Q: What does HSE06+D3(BJ) give for neutral antisite Br on the I sublattice (Br_{I}) in monoclinic PbCdBr2I2 [C2/m] (supercell size: 36 atoms)?
A: The computed widest gap near the Fermi level is 3.374 eV and the computed gap between filled and empty levels is 3.374 eV.

Q: What does GGA-PBEsol give for trigonal Pt2AuSn6 [P-31m]?
A: The volume is 24.5 Å³/atom.

Task: estimate the GAM result for tetragonal BaCoSi [P4/nmm] (remark: doubtful: it includes the strain energy of another functional's geometry).
Answer: energy of formation -0.14 eV/atom

Q: What does DFT-LDA give for the (001) surface of ScFe4Si2 [P42/mnm] (9.3 Å film)?
A: The density of states within about 0.2 eV of the Fermi level is 0.968 states/eV per atom, the spin polarisation near the Fermi level is 6.33 % and the largest spin moment on one atom is 1.803 μB.